Calculated properties

Task: estimate the RPBE at r²SCAN's lattice result for the arsenic–phosphorus complex (As_Te–P_Te) in CdTe (defect charge +1, Cs point symmetry).
Answer: bond length r(P–As) at the defect centre (64-site cell, one-point Brillouin-zone sampling) 2.326 Å